| compound | symmetry | theory | result |
|---|---|---|---|
| Fe₃Th₄H₂₂ | P-43m, no. 215 | r²SCAN | theoretical density 6.77 g cm⁻³; energy of cohesion 3.44 eV/atom |
| Mn₃Cr₂As₃ | I4/mmm, no. 139 | r²SCAN | theoretical density 6.06 g cm⁻³; energy above the convex hull of competing phases 59 meV/atom; energy of cohesion 3.47 eV/atom; density of states at the Fermi level 0.32 per eV per atom |
| TaMoRe2 | Fm-3m | r²SCAN | theoretical density 17.18 g cm⁻³; energy above the convex hull of competing phases 81 meV/atom; energy of cohesion 7.35 eV/atom; density of states at the Fermi level 0.63 per eV per atom |
| vasilite (Pd₁₆S₇) | - | r²SCAN | theoretical density 8.82 g cm⁻³; energy above the convex hull of competing phases -3 meV/atom; energy of cohesion 4.07 eV/atom; density of states at the Fermi level 0.68 per eV per atom |